ωB97M-V//r²SCAN+rVV10 predicts that the etch step (*F)(*SbH)GaF2 → the surface without it + GaF3(g) (GaF3 leaving; once the site has reacted with 3 HF) on clean GaSb(110) surface (1.58 nm^2 surface supercell) (remark: not checked against measurements) has a reaction energy (to the separated products) of 1.63 eV.
rev-vdW-DF2//r²SCAN+rVV10 gives the reaction CH3* + H* → CH4(g) (recombinative desorption) at two bonded surface atoms (In-CH3 and N-H) on otherwise clean (10-10)-oriented GaN surface (periodic surface cell, 1.32 nm²) (remark: not checked against measurements) a reaction energy (to the separated products) of 1.72 eV, a reaction energy (to the adsorbed products, before desorption) of 1.51 eV and a desorption energy of the gaseous product of 0.21 eV.
r²SCAN+rVV10 predicts that the etch step (*O)2SiF2 + HCl(g) + NH3(g) → (*O)SiClF2 + *OH + NH3(g) (HCl breaking the Si-O back bond, with NH3 as the proton's relay; once the site has reacted with 1 HF) on amorphous SiO2 with 4.1 OH per nm² (at the Si that starts bonded to F at 1.57, F at 1.58, O at 1.60 and O at 1.61 Å, whose 1.61 Å bond breaks, 1.45 nm² cell) (remark: not checked against measurements; one patch of a glass that a learned potential made; one site of one small amorphous model; the surface is metastable, as it has a lower form) has a reaction energy (from the separated reactants to the separated products) of -0.11 eV.
HSE06-D3(BJ)//r²SCAN+rVV10 gives the reaction Al(CH3)2* → AlCH3* + CH3* (decomposition of an adsorbed fragment; the group's CH3 moves to a surface In atom that is three or more bonds from its site, and its Al atom bonds to a surface N atom that is two bonds from its site) at two bonded surface atoms (In-H and N-Al(CH3)2) on otherwise clean InN(10-10) (1.61 nm² cell) (remark: not checked against measurements; the initial surface has a lower form) a reaction energy of -0.30 eV.
rev-vdW-DF2 predicts that CH3CH(CH2)CH3* → CH3C(CH2)CH3* + H* on η2-CuAl(001) (Al/Cu-terminated, axis convention b < c < a) (remark: not checked against measurements) has a reaction energy (each species adsorbed separately) of 0.27 eV.
r²SCAN+rVV10 predicts that the reaction P=O + H2 → P(H)-OH of one molecule with one P=O bond in BPSG oxide with atomic ratios B/Si = 3/14 and P/Si = 2/14 (simulation cell Si28B6P4O75) (one typical 1.45 Å bond, attacked P center with r_P–O = 1.45/1.56/1.56/1.58 Å, O of P=O coordinated by 1 P) (remark: this method missed its lab check on reaction energies; the glass is a bond-switching model) has a reaction energy (from the free gas and the empty glass, negative if favourable) of 0.72 eV.
r²SCAN on r²SCAN+rVV10 geometries predicts that the reaction In-O + HF → In-F + H-O of one molecule with one In-O bond in amorphous phase of InGaZnO4 (at a representative 2.26 Å In–O bond, with the attacked In coordinated by 6 O, and the leaving O by 2 Zn and 2 In at 90°, 99° and 132° to that bond) (remark: the same calculation in r2SCAN+rVV10 missed its lab check on reaction energies; a learned potential made the glass; other bonds change too; the search is unsure in glasses with a metal; the molecule falls apart with no barrier) has a reaction energy (from the free gas and the empty glass, negative if favourable) of 0.35 eV.
optB88-vdW//rev-vdW-DF2 predicts that the reaction HCOOH* → COOH* + H* on Rh(211) precovered with 2.8 CH2CHCH2 per nm² (1.07 nm² cell) (remark: not checked against measurements) has a reaction energy (each species adsorbed separately) of -0.56 eV.
rev-vdW-DF2 predicts that the dissociation of adsorbed HCHO into adsorbed HCO and H on C6H6-precovered Mo(110) (1.7 C6H6 per nm²) (cell cross-section 1.75 nm^2) (remark: not checked against measurements) has a reaction energy (each species adsorbed separately) of -0.49 eV.
rev-vdW-DF2//r²SCAN+rVV10 predicts that the reaction Sb(CH3)3(g) → Sb(CH3)2* + CH3* (dissociative adsorption) at the two atoms of one dimer (bare As and bare As) on bare GaAs (001) slab with a c(4×4)β surface reconstruction (site: central dimer of a block, cell area: 1.28 nm²) (remark: not checked against measurements; one fragment hasn't reached its own site; other bonds change too) has a reaction energy (from the separated reactants to the product) of 0.48 eV.
RPBE//r²SCAN+rVV10 gives the ligand transfer F* + SiCl2(CH3)2 → Cl* + SiFCl(CH3)2, which hands Cl to a top Ga atom (originally bonded to 3 F and 2 O) on fluorinated (010)-oriented beta-phase Ga2O3, fluorine areal density 11.6×10¹⁴ cm⁻² (1.37 nm^2 surface supercell) (remark: not checked against measurements; the ligand ends on another atom; the surface is metastable, as it has a lower form) a reaction energy (from the most strongly bound state found to the separated products) of -0.14 eV.
r²SCAN+rVV10//rev-vdW-DF2 predicts that the reaction Al(N(CH3)2)(iPr-amd)* → Al(iPr-amd)* + N(CH3)2* on Al/Cu-terminated θ-CuAl2(101) (iPr-amd: N,N'-diisopropylacetamidinate) (remark: this method puts whole depositions too far uphill) has a reaction energy (each species adsorbed separately) of 0.53 eV.
r²SCAN+rVV10 predicts that the reaction F* + H* → HF(g) (recombinative desorption) at facing atoms of two dimer rows (Ge-F and Ge-H) on otherwise clean Si(001)-2×1 (2.36 nm² cell) (remark: not checked against measurements; a state with two lone dangling bonds may have a lower, spin-polarized form) has a reaction energy (to the separated products) of 1.49 eV, a reaction energy (to the adsorbed products, before desorption) of 1.15 eV and a desorption energy of the gaseous product of 0.34 eV.
optB88-vdW//rev-vdW-DF2 gives HCl(ad) → Cl(ad) + H(ad) on the Al-terminated D0₂₃ ZrAl3(110) slab (remark: not checked against measurements) a reaction energy (each species adsorbed separately) of -1.88 eV.
optB88-vdW//rev-vdW-DF2 gives the reaction AlH2(N(CH3)3)* → AlH(N(CH3)3)* + H* on Al/Ru-terminated RuAl(110) (remark: this method puts whole depositions too far uphill) a reaction energy (each species adsorbed separately) of -0.03 eV.
rev-vdW-DF2 on r²SCAN+rVV10 geometries predicts that the reaction Nb-O + H2S → Nb-SH + H-O of one molecule with one Nb-O bond in amorphous Nb2O5 (at one 1.83 Å bond picked for a low product, with the attacked Nb bonded to 5 O, and the leaving O to 2 Nb at an angle of 109° to the bond) (remark: the same calculation in r2SCAN+rVV10 missed its lab check on reaction energies; a learned potential made the glass; other bonds change too; the search is unsure in glasses with a metal; the attacked bond doesn't fully break) has a reaction energy (from the free gas and the empty glass, negative if favourable) of -0.54 eV.
r²SCAN+rVV10//rev-vdW-DF2 gives the reaction H2* → 2 H* on Ir(211) precovered with 2.2 (MeCp) per nm² (1.82 nm² cell) (remark: not checked against measurements; it may split as it lands) a reaction energy (each species adsorbed separately) of -1.24 eV.
r²SCAN+rVV10 predicts that the etch step *Ga + *NH2 + HF(g) + HF(g) → *Ga-F + HF(g) + NH3(g) (HF turning NH2 into NH3, with a second HF as the proton's relay) on GaN(0001) with NH2 (θ = 0.75) and NH3 (θ = 0.25) coadsorbed on separate surface Ga atoms (1.05 nm^2 surface supercell) (remark: not checked against measurements; the polar slab has an unscreened field) has a reaction energy (from the separated reactants to the separated products) of -1.29 eV, a reaction energy (from the separated reactants to the separated products, at the best site found) of -1.29 eV and a reaction energy (from the separated reactants to the adsorbed products, before desorption) of -0.74 eV.
r²SCAN on r²SCAN+rVV10 geometries predicts that the reaction Si-N + HCl → Si-Cl + H-N of one molecule with one Si-N bond in amorphous phase of Hf2Si2O5N2 (arithmetic mean across 3 typical bonds) (remark: the same calculation in r2SCAN+rVV10 missed its lab check on reaction energies; a learned potential made the glass; the search is unsure in glasses with a metal; many such bonds gave no path; at some sites the attacked bond doesn't fully break) has a reaction energy (from the free gas and the empty glass, negative if favourable) of 1.13 eV.
rev-vdW-DF2 predicts that (CH3)3CNH* → CH3C(CH3)NH* + CH3* on Hf/N-terminated HfN(100) (remark: not checked against measurements) has a reaction energy (each species adsorbed separately) of 0.05 eV.
PBE0-D3(BJ) on r²SCAN+rVV10 geometries predicts that the reaction Na-O + NH3 → Na-NH2 + H-O of one molecule with one Na-O bond in amorphous phase of Na2Si2O5 (one reaction site selected for a low transition state, bond length 2.27 Å, 4 O on the attacked Na, 1 Si and 3 Na on the leaving O, angles to that bond at O of 88°, 120° and 139°) (remark: the same calculation in r2SCAN+rVV10 missed its lab check on reaction energies; a learned potential made the glass; other bonds change too; the search is unsure in glasses with a metal; includes a lasting rearrangement of the glass) has a reaction energy (from the free gas and the empty glass, negative if favourable) of 0.17 eV.
HSE06-D3(BJ)//r²SCAN+rVV10 gives the etch step *Zr + *OH + HBr(g) → *Zr-Br + H2O(g) (HBr turning OH into H2O; once the site has reacted with 1 HBr) on adsorbate-free monoclinic ZrO2(001) (supercell cross-section 1.07 nm²) (remark: not checked against measurements; other bonds change too; the surface is metastable, as it has a lower form) a reaction energy (from the separated reactants to the separated products) of -0.28 eV, a reaction energy (from the separated reactants to the adsorbed products, before desorption) of -1.62 eV and a desorption energy of the gaseous product of 1.34 eV.
HSE06-D3(BJ)//r²SCAN+rVV10 with a ωB97M-V cluster correction predicts that the etch step (*C)3Si• + SF4(g) → (*C)3SiF + SF3(g) (the dangling bond taking F from SF4) on H-terminated 4H-SiC(0001) (one H per surface Si atom) (supercell cross-section 0.98 nm²) (remark: not checked against measurements; a structure isn't fully relaxed; on the hexagonally stacked one of this polytype's two terraces) has a reaction energy (from the separated reactants to the separated products) of -2.67 eV and a desorption energy of the gaseous product of 0.26 eV.
RPBE//rev-vdW-DF2 predicts that the reaction SiH3CH3* → CH3* + SiH3* on Si-terminated NbSi2(10-12) precovered with 13.7 Si per nm² (1.53 nm² cell) (remark: not checked against measurements; the surface itself rearranges; the layer rearranges into a higher form than its reference, and a lower one may exist; the layer has a lower arrangement that the search missed) has a reaction energy (each species adsorbed separately) of -1.04 eV.
r²SCAN+rVV10//rev-vdW-DF2 gives SiHCl3* dissociation to SiHCl2* + Cl* on the (112) face of Si-terminated tetragonal MoSi2 carrying 4.0 N(CH3)2 per nm² (cell cross-section 1.24 nm^2) (remark: not checked against measurements) a reaction energy (each species adsorbed separately) of -0.51 eV.
rev-vdW-DF2 predicts that the CN(a) → C(a) + N(a) step on a Ni2Al3(10-11) slab with Al termination (remark: not checked against measurements) has a reaction energy (each species adsorbed separately) of -1.85 eV.
r²SCAN+rVV10 gives the ligand transfer F* + SiF3Cl → Cl* + SiF4, which hands Cl to a top Zn atom (originally bonded to 4 F and 1 O) on fluorinated wurtzite ZnO(10-10), with 11.9 F per nm² (1.34 nm² cell) (remark: not checked against measurements; other bonds change too; the surface is metastable, as it has a lower form) a reaction energy (from the separated reactants to the adsorbed products, before desorption) of -1.05 eV.
RPBE//r²SCAN+rVV10 gives the reaction O2 → O* + O* (dissociative adsorption) on clean tungsten (110) surface (periodic surface cell, 1.13 nm²) (remark: not checked against measurements) a reaction energy (from the separated reactants to the product) of -6.63 eV and a reaction energy (from the separated reactants to the product, at the best site found) of -7.54 eV.
PBE0-D3(BJ) on r²SCAN+rVV10 geometries predicts that the reaction Si-H + H2 → Si-H + H2 of one molecule with one Si-H bond in hydrogenated amorphous silicon carbonitride (a-SiCN:H, 21 at.% H, Si46N32C26H28 cell) (single typical site, bond length 1.49 Å, target Si coordination: 1 H, 2 N, 1 C, leaving H coordination: 1 Si) (remark: the same calculation in r2SCAN+rVV10 missed its lab check on reaction energies; the glass is a bond-switching model; this glass's gap and easiest reactions may be those of defects; an exchange, so it measures only a rearrangement of the glass) has a reaction energy (from the free gas and the empty glass, with the by-product removed to the gas, negative if favourable) of 0.00 eV.
r²SCAN+rVV10//rev-vdW-DF2 gives the dissociation of adsorbed CH3C(CH)NH2 into adsorbed CH3C(C)NH2 and H on the Co/Si-terminated CoSi2(110) surface (remark: not checked against measurements) a reaction energy (each species adsorbed separately) of 0.67 eV.
rev-vdW-DF2//r²SCAN+rVV10 gives the etch step Cl2(g) → 2 Cl (each on 4 Ni) (Cl2 breaking its Cl-Cl bond) on clean Ni(100) slab (0.96 nm^2 surface supercell) (remark: not checked against measurements) a reaction energy (from the separated reactants to the product) of -4.94 eV.
RPBE//rev-vdW-DF2 gives Me-amd loss from adsorbed Al(Me-amd)(CH3) on Co(0001), giving adsorbed Al(CH3) and adsorbed Me-amd (Me-amd: N,N'-dimethylacetamidinate) (remark: this method puts whole depositions too far uphill) a reaction energy (each species adsorbed separately) of 0.19 eV.